| formula | symmetry | method | result |
|---|---|---|---|
| Sr3CaSn12 | P4/mmm | r²SCAN | DOS at the Fermi level (SOC included) 0.24 per eV per atom |
| tetragonal Ni7TaP2 | I4/mmm, tetragonal | r²SCAN | DOS at the Fermi level (SOC included) 0.80 per eV per atom; cohesive energy with SOC 5.05 eV atom⁻¹ |
| tetragonal In3IrTi12 | P4/mmm, tetragonal | r²SCAN | DOS at the Fermi level (SOC included) 0.76 per eV per atom |
| YIr2Ga3 | Cmcm | r²SCAN | DOS at the Fermi level (SOC included) 0.34 per eV per atom |
| BaIrIn6 | P4/mmm | r²SCAN | DOS at the Fermi level (SOC included) 0.37 per eV per atom |
| tetragonal GaAuCu | I4mm, tetragonal | r²SCAN | DOS at the Fermi level (SOC included) 0.26 per eV per atom |
| tetragonal Ga3InPt4Y2 | P-4m2, tetragonal | r²SCAN | DOS at the Fermi level (SOC included) 0.47 per eV per atom |
| tetragonal Pt2Zr2Mg | P4/mbm, tetragonal | r²SCAN | DOS at the Fermi level (SOC included) 0.59 per eV per atom; cohesive energy with SOC 5.60 eV atom⁻¹ |